{"formula": "a 5-layer stack of WSe2 in AbA BcB CaC BcB AbA stacking", "case": "sites lettered from the bottom, anions in capitals", "xc": "optB86b-vdW", "remark": "not checked against measurements", "mean electrostatic potential at layer 2's atoms minus layer 1's (from the bottom) [mV]": -41.1, "mean electrostatic potential at layer 3's atoms minus layer 2's (from the bottom) [mV]": -49.0, "mean electrostatic potential at layer 4's atoms minus layer 3's (from the bottom) [mV]": 49.0, "mean electrostatic potential at layer 5's atoms minus layer 4's (from the bottom) [mV]": 41.1}
{"formula": "5-layer stack of WS2 in AbA BcB AbA BaB CbC stacking", "case": "anion positions in capital letters, lowest atomic plane first", "xc": "rev-vdW-DF2", "remark": "not checked against measurements", "mean electrostatic potential at layer 2's atoms minus layer 1's (from the bottom) [mV]": -51.4, "mean electrostatic potential at layer 3's atoms minus layer 2's (from the bottom) [mV]": 59.8, "mean electrostatic potential at layer 4's atoms minus layer 3's (from the bottom) [mV]": 0.5, "mean electrostatic potential at layer 5's atoms minus layer 4's (from the bottom) [mV]": 52.3}